First-principles data

Crystal; Space group; System; Functional; Remark; Result; expt.
wurtzite GaP; P63mc; -; PBE; doubtful; εs 12.5; GaP (zincblende, F-43m): static permittivity 11.1 (298 K)
SbOBr; -; sheet; HSE06; -; valence band maximum below the vacuum level 6.97 eV; -